With r2SCAN meta-GGA, we obtain for ZrPtGa5 (P4/mmm) an absorptive part of the interband relative permittivity at 0.5 eV of 47, an absorptive part of the interband relative permittivity at 0.75 eV of 42, an absorptive part of the interband relative permittivity at 1 eV of 34, an absorptive part of the interband relative permittivity at 1.25 eV of 28, an absorptive part of the interband relative permittivity at 1.5 eV of 22 and an absorptive part of the interband relative permittivity at 2 eV of 20.
Calculations on MgPt8In2 (Immm) with r2SCAN meta-GGA yield an absorptive part of the interband relative permittivity at 3 eV of 13 and an absorptive part of the interband relative permittivity at 5 eV of 5.9.
With r2SCAN meta-GGA, we obtain for NbGa2Al (I4/mmm) an absorptive part of the interband relative permittivity at 3 eV of 28 and an absorptive part of the interband relative permittivity at 5 eV of 19.
With r2SCAN meta-GGA, we obtain for Sr2InAl7 (P-4m2) an absorptive part of the interband relative permittivity at 0.5 eV of 27, an absorptive part of the interband relative permittivity at 0.75 eV of 19, an absorptive part of the interband relative permittivity at 1 eV of 19, an absorptive part of the interband relative permittivity at 1.25 eV of 17, an absorptive part of the interband relative permittivity at 1.5 eV of 25 and an absorptive part of the interband relative permittivity at 2 eV of 33.